DFT results

Calculations on triclinic ZnSc2CrO6 [No. 2] with r2SCAN+U yield a magnetization M of 0.2 μ_B/atom.
As measured, CoCr2O4 (Fd-3m) has a saturation moment per atom of 0.0257 μB (spinel). Calculations on spinel CoCr2O4 [No. 227] with DFT (r2SCAN) yield a magnetization M of 0.4 μ_B/atom.
With DFT (PBEsol), we obtain for monoclinic VCu [No. 11] a magnetization M of 0.0 μ_B/atom.
With DFT (r2SCAN), we obtain for orthorhombic La5PtGa3P [No. 44] (remark: the magnetic order is undecided) a magnetization M of 0.1 μ_B/atom.
With DFT (r2SCAN), we obtain for orthorhombic Fe2Ni3Zn [No. 65] a magnetization M of 1.3 μ_B/atom.
Calculations on tetragonal Co3Ni4Cu [No. 123] with DFT (r2SCAN) (remark: the magnetic order is undecided) yield a magnetization M of 1.0 μ_B/atom.
Calculations on triclinic WCu [No. 2] with DFT (r2SCAN) yield a magnetization M of 0.0 μ_B/atom.
With DFT (r2SCAN), we obtain for C14 Laves phase TaFe2 a magnetization M of 1.4 μ_B/atom.
With DFT (r2SCAN), we obtain for tetragonal Ni2Pd4CuAg [No. 123] a magnetization M of 0.4 μ_B/atom.
With DFT (r2SCAN), we obtain for tetragonal Y4InN5 [No. 139] a magnetization M of 0.0 μ_B/atom.
With r2SCAN+rVV10, we obtain for orthorhombic InHfSbS5 [No. 62] a magnetization M of 0.0 μ_B/atom.
With DFT (r2SCAN), we obtain for rhombohedral ZnZrO3 [No. 161] a magnetization M of 0.0 μ_B/atom.
With DFT (r2SCAN), we obtain for GaTaO4 [I41/a] a magnetization M of 0.0 μ_B/atom.
Calculations on tetragonal BaNiN [No. 131] with DFT (PBEsol) yield a magnetization M of 0.0 μ_B/atom.
With r2SCAN+rVV10, we obtain for NaCl-type SnTe a magnetization M of 0.0 μ_B/atom.
With DFT (r2SCAN), we obtain for monoclinic SrSnGeO5 [No. 15] a magnetization M of 0.0 μ_B/atom.